First-principles data

4H-SiC, V(Si)-Hᵢ, at the k site of Si, total magnetic moment 1 μ_B for q = -2 and 0 μ_B for q = -3; HISS; total mass-weighted distortion ΔQ (-2/-3): 0.80 amu^½ Å; peak atomic displacement for the -2/-3 charge-state pair: 0.08 Å
β-Ga₂O₃ (space group C2/m), Sn(Ga)-V(Ga), charge 0, spin 1, on the Ga site with 4 O at a mean 1.84 Å and the Ga site with 4 O at a mean 1.84 Å, about C2h symmetry, nucleus: O with 2 Ga at 1.98 Å, with the most spin, mean of 2 alike; DD-PBE0 on HSE06 geometries; ¹⁷O A_iso: -23.6 MHz; electron–nuclear dipolar coupling constant T for ¹⁷O (A∥ = A_iso + 2T): -68.2 MHz; nuclear quadrupole coupling constant of ¹⁷O: -14.9 MHz; spin density integrated over the atom's Voronoi cell: 0.942 electrons